We ran DFT (r2SCAN) on Pr₂Pd₂Pb (No. 127) and found that its mean Bader charge (Pr) is 1.50 e, its mean Bader charge (Pd) is -1.15 e and its mean Bader charge (Pb) is -0.70 e.

We ran DFT (r2SCAN) on Co₂RhPt (No. 123) and found that its nearest neighbours (Co–Pt) is 2.63 Å and its nearest neighbours (Co–Rh) is 2.63 Å.

When Mg6Ni2Rh (Immm) is calculated with DFT (r2SCAN), the interband ε2 (0.5 eV) is 103, the interband ε2 (0.75 eV) is 44, the interband ε2 (1 eV) is 30, the interband ε2 (1.25 eV) is 23, the interband ε2 (1.5 eV) is 22 and the interband ε2 (2 eV) is 16.

We ran DFT (r2SCAN) on Zn3P2S8 (P-3m1) and found that its electron density of states mass is 1.7 m_e, its effective density of conduction states at 300 K is 5.3e+19 per cm³, its distance to the next conduction band is 0.67 eV, its hole mass is 1.1 m_e, its hole density of states mass is 1.2 m_e and its effective density of valence states at 300 K is 3.2e+19 per cm³.

When AgScCl₄ (No. 12) is calculated with r²SCAN + spin-orbit coupling, the valence spin splitting is 0.00 meV, the valence spin splitting coefficient α is 0.00 eV Å, the conduction spin splitting is 0.00 meV and the conduction spin splitting coefficient α is 0.00 eV Å.

We ran r²SCAN+rVV10 shifted to the HSE06 gap on Ba3In2Sb4 (C2/c) and found that its computed onset above band gap is 0.52 eV, its onset of direct absorption at 10 per μm is 1.78 eV, its direct absorption at 589 nm is 23 per μm and its efficiency of an ideal solar cell 0.5 μm thick by direct absorption is 20.2 %.

When Y₃In₃TiSe₈ (No. 166) is calculated with r²SCAN+rVV10, the volume is 27.9 Å³ per atom.

When BaPbSe2 (Pmm2) is calculated with r²SCAN+rVV10, the computed least direct gap with spin-orbit coupling is 0.70 eV.